When CuAu-I AlGaAs2 is calculated with PBE (remark: doubtful: it includes the strain energy of another functional's geometry), the ΔE (vs. Pmn21 phase) is -8.33 meV atom⁻¹.
We ran rigid-ion Morse (force field) on MgZnO2 in No. 156 and found that its ΔE (vs. Pmn21 phase) is 1.08 meV atom⁻¹.
We ran r²SCAN on HGaO2 in No. 58 (remark: doubtful: it includes the strain energy of another functional's geometry) and found that its ΔE (vs. Pmn21 phase) is 13.28 meV atom⁻¹.
We ran PBE+D3(BJ) on GaAlN2 in No. 156 (remark: doubtful: it includes the strain energy of another functional's geometry) and found that its ΔE (vs. Pmn21 phase) is 3.55 meV atom⁻¹.
We ran Stillinger-Weber (force field) on Zn2SSe in No. 115 and found that its ΔE (vs. Pmn21 phase) is -0.060 meV atom⁻¹.
When stannite-type Cu2ZnSnS4 is calculated with PBEsol+U+SOC (remark: doubtful: it includes the strain energy of another functional's geometry), the ΔE (vs. Pmn21 phase) is -4.59 meV atom⁻¹.